{"formula": "EuCrAmSnO6", "sg": "F-43m", "xc": "r²SCAN+U", "abs. cross section per particle volume (small sphere in water, 400–700 nm) [μm²/μm³]": 0.76, "abs. cross section per particle volume (small sphere in water, 700–1350 nm) [μm²/μm³]": 0.14}
{"formula": "NbNi5Ga4", "sg": "P4/mmm", "xc": "r2SCAN", "abs. cross section per particle volume (small sphere in water, 400–700 nm) [μm²/μm³]": 19, "abs. cross section per particle volume (small sphere in water, 700–1350 nm) [μm²/μm³]": 7.7}
{"formula": "AuCu3-type GdSn3", "xc": "r2SCAN", "abs. cross section per particle volume (small sphere in water, 400–700 nm) [μm²/μm³]": 12, "abs. cross section per particle volume (small sphere in water, 700–1350 nm) [μm²/μm³]": 2.7}
{"formula": "La5Pd5Pt2", "sg": "C2/m", "xc": "r2SCAN", "abs. cross section per particle volume (small sphere in water, 400–700 nm) [μm²/μm³]": 16, "abs. cross section per particle volume (small sphere in water, 700–1350 nm) [μm²/μm³]": 6.6}
{"formula": "Mg9InSn2", "sg": "P4/mmm", "xc": "r2SCAN", "abs. cross section per particle volume (small sphere in water, 400–700 nm) [μm²/μm³]": 7.9, "abs. cross section per particle volume (small sphere in water, 700–1350 nm) [μm²/μm³]": 3.6}
{"formula": "Y3Rh5Si2", "sg": "P4/mbm", "xc": "r2SCAN", "abs. cross section per particle volume (small sphere in water, 400–700 nm) [μm²/μm³]": 21, "abs. cross section per particle volume (small sphere in water, 700–1350 nm) [μm²/μm³]": 5.6}
{"formula": "Fe5Rh", "sg": "Cmmm", "xc": "r2SCAN", "abs. cross section per particle volume (small sphere in water, 400–700 nm) [μm²/μm³]": 14, "abs. cross section per particle volume (small sphere in water, 700–1350 nm) [μm²/μm³]": 4.9}
{"formula": "LaAu2ZnGe", "sg": "I-4m2", "xc": "r2SCAN", "abs. cross section per particle volume (small sphere in water, 400–700 nm) [μm²/μm³]": 18, "abs. cross section per particle volume (small sphere in water, 700–1350 nm) [μm²/μm³]": 4.7}
{"formula": "ordered Ba0.5Ca0.5Au", "sg": "P63/mmc", "xc": "r2SCAN", "abs. cross section per particle volume (small sphere in water, 400–700 nm) [μm²/μm³]": 34, "abs. cross section per particle volume (small sphere in water, 700–1350 nm) [μm²/μm³]": 6.5}
{"formula": "Sc2AuAl2", "sg": "P4/mbm", "xc": "r2SCAN", "abs. cross section per particle volume (small sphere in water, 400–700 nm) [μm²/μm³]": 15, "abs. cross section per particle volume (small sphere in water, 700–1350 nm) [μm²/μm³]": 7.3}
{"formula": "Hf4In5Ga2", "sg": "P2/m", "xc": "r2SCAN", "abs. cross section per particle volume (small sphere in water, 400–700 nm) [μm²/μm³]": 11, "abs. cross section per particle volume (small sphere in water, 700–1350 nm) [μm²/μm³]": 3.6}
{"formula": "C15 HfCo2", "xc": "r2SCAN", "abs. cross section per particle volume (small sphere in water, 400–700 nm) [μm²/μm³]": 10, "abs. cross section per particle volume (small sphere in water, 700–1350 nm) [μm²/μm³]": 3.3}
{"formula": "Y2Rh4SnGe3", "sg": "P-4m2", "xc": "r2SCAN", "abs. cross section per particle volume (small sphere in water, 400–700 nm) [μm²/μm³]": 21, "abs. cross section per particle volume (small sphere in water, 700–1350 nm) [μm²/μm³]": 5.8}
{"formula": "RuIrGaAl", "sg": "F-43m", "xc": "r2SCAN", "abs. cross section per particle volume (small sphere in water, 400–700 nm) [μm²/μm³]": 15, "abs. cross section per particle volume (small sphere in water, 700–1350 nm) [μm²/μm³]": 14}
{"formula": "CaPd5Bi2", "sg": "Immm", "xc": "r2SCAN", "abs. cross section per particle volume (small sphere in water, 400–700 nm) [μm²/μm³]": 19, "abs. cross section per particle volume (small sphere in water, 700–1350 nm) [μm²/μm³]": 5.7}
{"formula": "SrPdGa", "sg": "Pbcm", "xc": "r2SCAN", "abs. cross section per particle volume (small sphere in water, 400–700 nm) [μm²/μm³]": 24, "abs. cross section per particle volume (small sphere in water, 700–1350 nm) [μm²/μm³]": 5.0}
{"formula": "YPt6Sn", "sg": "P4/mmm", "xc": "r2SCAN", "abs. cross section per particle volume (small sphere in water, 400–700 nm) [μm²/μm³]": 11, "abs. cross section per particle volume (small sphere in water, 700–1350 nm) [μm²/μm³]": 3.3}
{"formula": "CaNiCu11", "sg": "C2/m", "xc": "r2SCAN", "abs. cross section per particle volume (small sphere in water, 400–700 nm) [μm²/μm³]": 21, "abs. cross section per particle volume (small sphere in water, 700–1350 nm) [μm²/μm³]": 3.6}
{"formula": "Ca2Pd3AgSn4", "sg": "P-4m2", "xc": "r2SCAN", "abs. cross section per particle volume (small sphere in water, 400–700 nm) [μm²/μm³]": 36, "abs. cross section per particle volume (small sphere in water, 700–1350 nm) [μm²/μm³]": 4.4}
{"formula": "Sc3RhGaAl2Si2", "sg": "Amm2", "xc": "r2SCAN", "abs. cross section per particle volume (small sphere in water, 400–700 nm) [μm²/μm³]": 10, "abs. cross section per particle volume (small sphere in water, 700–1350 nm) [μm²/μm³]": 4.0}
{"formula": "MnNi9Ge2", "sg": "P4/mmm", "xc": "r2SCAN", "abs. cross section per particle volume (small sphere in water, 400–700 nm) [μm²/μm³]": 15, "abs. cross section per particle volume (small sphere in water, 700–1350 nm) [μm²/μm³]": 3.4}
{"formula": "LaPd4Zn6", "sg": "P-6m2", "xc": "r2SCAN", "abs. cross section per particle volume (small sphere in water, 400–700 nm) [μm²/μm³]": 26, "abs. cross section per particle volume (small sphere in water, 700–1350 nm) [μm²/μm³]": 2.2}
{"formula": "Sr3AgIn", "sg": "Cmcm", "xc": "r2SCAN", "abs. cross section per particle volume (small sphere in water, 400–700 nm) [μm²/μm³]": 41, "abs. cross section per particle volume (small sphere in water, 700–1350 nm) [μm²/μm³]": 7.6}
{"formula": "pyrite-type IrTe2", "xc": "r2SCAN", "abs. cross section per particle volume (small sphere in water, 400–700 nm) [μm²/μm³]": 7.3, "abs. cross section per particle volume (small sphere in water, 700–1350 nm) [μm²/μm³]": 9.2}